Task: estimate the r2SCAN meta-GGA result for cubic K3Bi (space group Fm-3m) (at 0.5 GPa) (remark: doubtful).
Answer: hole effective mass (harmonic mean over directions) 0.401 m0

Task: estimate the DFT (PBE) result for cubic K4IF3 (space group Pm-3m, no. 221).
Answer: hole effective mass (harmonic mean over directions) 1.778 m0, arithmetic mean of the Voigt and Reuss shear moduli 9.81 GPa, Hill-averaged Young's modulus 24.67 GPa, highest Γ-point phonon frequency of the simulation cell 239.1 1/cm, Hill-averaged Poisson ratio 0.257 and polycrystalline longitudinal elastic wave velocity vl 3.554 km/s

Q: What does DFT-LDA give for calcite-type ScBO3 (space group R-3c, no. 167)?
A: The hole effective mass (harmonic mean over directions) is 1.580 m0.

Task: estimate the DFT-LDA result for trigonal AlGa2N3 (space group P3m1, no. 156).
Answer: hole effective mass (harmonic mean over directions) 0.474 m0

Q: What does DFT (PBEsol) give for tetragonal Al3GaN4 (space group I-42m, no. 121) (remark: doubtful)?
A: The hole effective mass (harmonic mean over directions) is 0.609 m0.

In experiments on BP (F-43m), the shear modulus is 136 GPa and the Young's modulus is 324 GPa.
Task: estimate the DFT (PBEsol) result for wurtzite BP.
Answer: hole effective mass (harmonic mean over directions) 0.361 m0, arithmetic mean of the Voigt and Reuss shear moduli 164.0 GPa, Hill-averaged Young's modulus 372.2 GPa, elastic modulus C11 413.0 GPa, elastic modulus C12 62.96 GPa and elastic modulus C13 27.72 GPa

Task: estimate the DFT (PBE) result for trigonal AlInScN3 (space group P3m1, no. 156).
Answer: hole effective mass (harmonic mean over directions) 0.696 m0, arithmetic mean of the Voigt and Reuss shear moduli 115.7 GPa, Hill-averaged Young's modulus 289.9 GPa, elastic modulus C11 374.7 GPa and elastic modulus C12 126.2 GPa

Task: estimate the DFT-LDA result for 2H-SnS2.
Answer: hole effective mass (harmonic mean over directions) 0.621 m0